[WC] ordered In0.75Al0.25P in P-43m, -1.2% biaxial strain in the (001) plane: direction-averaged hole mass mh (harmonic mean) = 0.229 mₑ, strain energy Es = 2.349 meV atom⁻¹, direction-averaged in-plane stress σip (positive for tension) = -1.211 GPa
[GGA-PBE] CuCl, sheet (remark: doubtful): direction-averaged hole mass mh (harmonic mean) = 3.368 mₑ
[GGA-PBEsol] InAl3O6 in R3, +0.8% biaxial strain in the (0001) plane (remark: doubtful): direction-averaged hole mass mh (harmonic mean) = 3.464 mₑ
[GGA-PBEsol] Pb3Hf2SnO9 in P4mm: direction-averaged hole mass mh (harmonic mean) = 0.725 mₑ